DFT results

PBEsol Born charges gives the cell's unreacted Si-H bonds (7, held in place) around the step SiHCl3(g) → SiCl3* + H* (at two bonded surface atoms (bare Si and bare Si)) on (110)-oriented silicon with hydrogen surface termination outside the reaction site (lateral cell size 1.3 nm²) (remark: not checked against measurements; the product may have lower forms; rough, from few k-points) a total infrared stretching intensity after the reaction step, polarised perpendicular to the surface of 33 km/mol.
PBEsol Born charges predicts that the cell's unreacted O-H bonds (4, held in place) around the step O-H* + SiH2I2 → O-SiH2I* + HI on amorphous SiO<sub>2</sub> surface with 4.1 OH groups per nm² (lateral cell size 1.5 nm²) (remark: not checked against measurements; one small patch, and a learned potential made the glass; the product may have lower forms; rough, from few k-points) has a total infrared stretching intensity after the reaction step, polarised perpendicular to the surface of 28 km/mol.